Calculated properties

| compound | symmetry | system | theory | result |
|---|---|---|---|---|
| niggliite (PtSn) | - | - | PBEsol | DOS within ~0.4 eV of EF 0.371 states/eV per atom |
| CaGa₂Al | Pnma, #62 | (001) face, slab thickness = 5.6 Å | HSE06 | work function 3.76 eV |